Ga on the Sn site (site 2 of 4) in Sn<sub>4</sub>Si<sub>3</sub>Ge<sub>5</sub> [Cm] (with 25% gallium) was studied in AM05, where its density of states within about 0.4 eV of the Fermi energy equals 0.197 states/eV per atom. Within DFT-LDA, a (001)-oriented NbGe surface [P2<sub>1</sub>3] (film thickness 12.7 Å) is found to have a vacuum work function of 4.38 eV. Within hybrid DFT (HSE06), Br on the Cl site (site 2 of 3) in β-Y<sub>2</sub>NCl<sub>3</sub> (1 of 18 replaced) is found to have a theoretical largest gap near E<sub>F</sub> of 3.102 eV and a theoretical occupied-unoccupied gap of 3.102 eV. Within SOGGA, Br on the Se site in CuIn<sub>2</sub>AsSe<sub>2</sub> [I-4m2] (1 of 10 replaced) is found to have a substitutional energy of 0.57 eV. TaMo<sub>2</sub> [P4/mmm] was studied in EAM (force field), where its G<sub>Hill</sub> equals 99.70 GPa, its E<sub>VRH</sub> equals 262.0 GPa, its single-crystal elastic constant C11 equals 356.6 GPa, its single-crystal elastic constant C12 equals 171.9 GPa, its single-crystal elastic constant C13 equals 172.2 GPa and its single-crystal elastic constant C33 equals 364.9 GPa. Pt3TeSe4S [Cm] was studied in PET-OMat-S (machine-learned potential) (remark: doubtful: it includes the strain energy of another functional's geometry), where its formation energy per atom equals -0.37 eV/atom. HfPt5Pb2 [I4/mmm] was studied in hybrid DFT (HSE06) (remark: doubtful: the cell and its end members may not have kept one structure), where its formation energy referenced to the Pm-3m phases of Hf<sub>3</sub>Pb and Pt<sub>3</sub>Pb equals -170.9 meV/atom. Within PET-OMAD-S (machine-learned potential), ZrTiSn [P4/nmm] is found to have a G<sub>Hill</sub> of 31.36 GPa, an E<sub>VRH</sub> of 85.58 GPa, a single-crystal elastic constant C11 of 113.4 GPa, a single-crystal elastic constant C12 of 105.3 GPa, a single-crystal elastic constant C13 of 83.05 GPa and a single-crystal elastic constant C33 of 189.9 GPa. a (10-10)-oriented ScCo<sub>2</sub> surface [P6<sub>3</sub>/mmc] (film thickness 8.2 Å) was studied in r2SCAN+rVV10, where its vacuum work function equals 3.50 eV. Within HSE12s, a (001)-oriented Cu<sub>5</sub>Zn<sub>6</sub> surface [Immm] (film thickness 11.3 Å) is found to have a vacuum work function of 4.44 eV. Within DFT-LDA, a neutral Ni-on-Sb antisite defect in Ni<sub>6</sub>Sb [P4/mmm] (in the antimony-rich limit, using a cell of 28 atoms) (remark: doubtful: it includes the strain energy of another functional's geometry) is found to have an E<sub>form</sub> of 2.53 eV. Within DFT (r2SCAN), a film with its surfaces parallel to the (11-20) planes of NiCuAl<sub>3</sub> (thickness ~8 Å, Co replacing the outermost Al atoms) is found to have a magnetic moment per atom of 0.34 μB/atom.